Relaxed structures from a DFT study of the aqueous cleavage of the Si-C bond of SiF3-CH2SiH3 (a cluster model of SiC or SiCO) by water (helped by ethylenediamine); 3 further explicit waters

They can include metastable forms and fragments. Learned potentials proposed many of the starting structures.

The reactants' complex (3 C, 3 F, 21 H, 2 N, 4 O and 2 Si atoms, singlet), relaxed in B3LYP-D4 in a continuum of water:
35
pbc="F F F"
F -0.537 2.433 3.696
Si -0.508 1.209 2.665
F -2.041 0.93 2.31
F -0.038 -0.041 3.541
C 0.518 1.542 1.212
Si 0.14 3.095 0.209
O -0.886 -1.961 0.929
N -2.082 -0.289 -0.877
C -1.327 0.194 -2.045
C -0.933 -0.938 -2.984
N 0.032 -1.863 -2.371
O 2.227 -0.6 -1.37
O 1.862 -1.825 1.086
O 3.031 -0.592 3.226
H 1.569 1.595 1.548
H 0.44 0.667 0.544
H 1.028 3.128 -0.977
H 0.375 4.305 1.034
H -1.274 3.084 -0.24
H -1.469 -1.971 1.702
H -1.324 -1.338 0.262
H -2.363 0.504 -0.297
H -2.954 -0.725 -1.188
H -0.416 0.696 -1.684
H -1.903 0.939 -2.625
H -0.461 -0.495 -3.875
H -1.847 -1.458 -3.328
H -0.402 -2.378 -1.603
H 0.319 -2.568 -3.053
H 1.408 -1.047 -1.77
H 1.985 0.335 -1.292
H 0.876 -1.858 1.104
H 2.066 -1.356 0.242
H 2.58 -1.02 2.454
H 2.306 -0.332 3.813

The products' complex (3 C, 3 F, 21 H, 2 N, 4 O and 2 Si atoms, singlet), relaxed in B3LYP-D4 in a continuum of water:
35
pbc="F F F"
F 1.788 -0.102 2.456
Si 1.087 -1.189 1.338
F 0.384 -1.983 2.597
F 0.415 -2.337 0.273
C -1.931 0.575 3.497
Si -2.964 0.063 2.026
O 2.616 -1.678 0.829
N 1.521 0.908 -1.922
C 0.421 0.874 -2.93
C -0.476 -0.345 -2.773
N -1.271 -0.293 -1.539
O 0.283 0.064 0.605
O 0.143 2.687 1.284
O 3.102 -1.413 -1.858
H -2.01 -0.17 4.305
H -2.276 1.546 3.889
H -4.398 -0.046 2.412
H -2.875 1.056 0.925
H -2.547 -1.259 1.492
H 3.337 -1.218 1.284
H -0.873 0.671 3.214
H 2.141 0.061 -1.997
H 1.162 0.913 -0.95
H -0.154 1.805 -2.826
H 0.893 0.866 -3.921
H -1.108 -0.398 -3.677
H 0.139 -1.258 -2.755
H -1.95 0.47 -1.588
H -0.356 -0.157 -0.158
H -1.814 -1.153 -1.438
H 2.107 1.742 -2.042
H -0.37 2.735 2.103
H 0.196 1.719 1.083
H 2.948 -1.609 -0.901
H 2.687 -2.147 -2.336

An intermediate (3 C, 3 F, 21 H, 2 N, 4 O and 2 Si atoms, singlet), relaxed in B3LYP-D4 in a continuum of water:
35
pbc="F F F"
F 3.153 1.08 -0.365
Si 1.592 1.267 0.318
F -0.088 1.487 0.846
F 1.214 2.281 -0.948
C 2.231 2.003 1.913
Si 2.44 0.732 3.269
O 1.32 -0.367 0.137
N -2.122 0.301 -0.594
C -2.845 -0.733 0.199
C -1.995 -1.966 0.455
N -0.794 -1.662 1.244
O 1.466 -1.625 -2.231
O -0.942 -0.655 -2.979
O -0.543 2.116 -3.168
H 3.212 2.479 1.755
H 1.535 2.769 2.291
H 1.157 0.04 3.564
H 3.436 -0.304 2.889
H 2.909 1.362 4.534
H 1.505 -1.152 -1.356
H 2.198 -1.262 -2.75
H -1.345 0.735 -0.052
H -1.723 -0.098 -1.476
H -3.162 -0.265 1.142
H -3.743 -1.016 -0.366
H -2.649 -2.705 0.95
H -1.679 -2.404 -0.505
H 0.478 -0.76 0.537
H -0.3 -2.531 1.458
H -1.057 -1.261 2.148
H -2.756 1.062 -0.864
H -0.057 -1.066 -2.783
H -1.391 -1.25 -3.598
H 0.052 2.217 -2.404
H -0.707 1.149 -3.209

An intermediate (3 C, 3 F, 21 H, 2 N, 4 O and 2 Si atoms, singlet), relaxed in B3LYP-D4 in a continuum of water:
35
pbc="F F F"
F -2.207 0.519 -1.077
Si -1.435 -0.733 -0.141
F -0.593 -2.011 0.699
F -2.146 -1.932 -1.198
C -2.897 -0.776 1.137
Si -4.274 -1.959 0.767
O -0.031 -0.681 -1.301
N 2.377 -0.672 -0.1
C 3.146 0.513 -0.567
C 2.661 1.823 0.03
N 1.268 2.174 -0.354
O -0.518 0.519 0.81
O 1.349 -0.295 2.549
O 0.477 1.331 -2.954
H -2.505 -1.034 2.137
H -3.346 0.23 1.234
H -3.829 -3.381 0.719
H -5.345 -1.925 1.816
H -4.98 -1.666 -0.512
H -0.06 -1.473 -1.856
H -1.134 1.085 1.295
H 2.875 -1.537 -0.335
H 1.412 -0.722 -0.564
H 4.195 0.38 -0.274
H 3.094 0.533 -1.664
H 2.708 1.799 1.127
H 3.326 2.621 -0.325
H 1.105 2.097 -1.381
H 1.053 3.136 -0.072
H 0.544 1.537 0.111
H 2.222 -0.657 0.931
H 0.571 -0.037 1.978
H 1.072 -1.104 3.003
H -0.339 1.738 -3.279
H 0.183 0.56 -2.387
